DFT results

1. PbLa2O2 (I4/mmm): r2SCAN+rVV10 incompressibility 57 GPa